First-principles data

| Formula | Method | Remark | Activation energy for diffusion along [1-10] (including any defect formation energy) [eV] | Activation energy for diffusion along [11-2] (including any defect formation energy) [eV] | Activation energy in the easiest direction minus the bulk value [eV] |
|---|---|---|---|---|---|
| Mo self-diffusion along the Σ3 (111)[1-10] symmetric tilt grain boundary in bcc Mo | DFT (PBEsol) | the same calculation in r2SCAN missed its lab check | 1.58 | 1.58 | -2.64 |